Calculated properties

Task: estimate the DFT-LDA result for SiGe4C7 (Cm, No. 8) (remark: doubtful: it includes the strain energy of another functional's geometry).
Answer: excess enthalpy over a mechanical mixture of Cm Si5C7 and Cm Ge5C7 97.88 meV/atom